1. Hf2MoRu [P4/mmm], (110) surface, 4.6 Å film: PBEsol surface energy 2.3 J/m²
2. CuNiLaCa [No. 38], (110) facet, slab thickness = 4.3 Å: PBEsol surface energy 0.9 J/m²
3. Sr₃GeO [No. 62], (100) facet, slab thickness = 7.1 Å: HSE06 surface energy 0.6 J/m²
4. CaNbRh2 [P4/mmm], (110) surface, 4.4 Å film: r²SCAN surface energy 1.3 J/m²